DFT results

orthorhombic CsCN (space group #59) / HSE06 / mean electron effective mass: 0.91 m_e
tetragonal Pb3Hg2S4Se (space group #119) / revTPSS / mean electron effective mass: 0.77 m_e
Sn2BiNbO6 (space group R3) / LDA / mean electron effective mass: 1.15 m_e
trigonal Pb2Bi2S3Po2 (space group #164) / rVV10 (remark: doubtful: the gap is so narrow that the bands may be inverted) / mean electron effective mass: 0.07 m_e
monoclinic LiLa2NbO6 (space group #14) / PBEsol / mean electron effective mass: 2.05 m_e
MgAlInGeO6 (space group R3), on the lattice of MgAlInSnO6 / PBEsol / mean electron effective mass: 0.25 m_e
monoclinic CsCdAlP2 (space group #12) / PBEsol / mean electron effective mass: 0.20 m_e
monoclinic C12H12S4 (space group #12), at a pressure of 4.5 GPa / rVV10 / mean electron effective mass: 1.48 m_e